Computed values

| formula | system | functional | remark | result |
|---|---|---|---|---|
| Si–H bond cleavage by aqueous NH₃ in Si(OSiH₃)₃-H (a cluster model of the native oxide on Si) | microsolvated by 3 extra waters, 1 mol/L etchant, associative route, not the most favorable path found | ωB97M-V/C-PCM//B3LYP-D4 | this method missed its lab check | ΔG‡(25 °C, largest rise from reactants or any earlier minimum) 150.3 kJ mol⁻¹ |
| the aqueous cleavage of the B-N bond of B(OH)2-NHSiH3 (a cluster model of SiBN) by HF | 3 further explicit waters, etchant at 1 mol/L, associative path | ωB97M-V/C-PCM//B3LYP-D4 | this method missed its lab check | ΔG‡(25 °C, largest rise from reactants or any earlier minimum) 80.4 kJ mol⁻¹; log10 of the reaction rate per bond in 1/s from the Eyring equation at 25 °C with 1 M etchant -1.3 |